Task: estimate the mBEEF result for a neutral polonium vacancy in FrPo₂Y (space group P6₃/mmc) (32-atom simulation cell) (remark: doubtful).
Answer: net spin magnetization integrated over the cell 0.296 Bohr magnetons and largest atomic spin magnetic moment 0.032 Bohr magnetons

Task: estimate the PBEsol result for a neutral scandium interstitial in Cu₂FeSc₈ (space group C2/m) (relative to the pure elements, supercell of 33 atoms).
Answer: defect formation enthalpy ΔH_f 2.1 eV

Q: What does SevenNet-0 (machine-learned potential) give for the (100) face of BaFeP₂Rh (space group I-4m2) (d_slab = 5.8 Å)?
A: The surface energy γ is 0.9 J/m2.

Q: What does vdW-DF-cx give for Ba₂HfS₈Sr₂Ti (space group Amm2) (remark: doubtful: it includes the strain energy of another functional's geometry)?
A: The mixing energy relative to BaSrTiS₄ and BaSrHfS₄ in the I4mm structure is 0.849 meV/atom.